Calculated properties

Task: estimate the HSE06 result for PdAuIn2 (P4/mmm) (at 10 GPa).
Answer: density of states within about 0.2 eV of the Fermi level 0.217 states/eV per atom and mean Fermi velocity 11.92 10⁵ m/s

Task: estimate the rev-vdW-DF2 result for La2SnN (R-3m).
Answer: volume 25.7 Å³/atom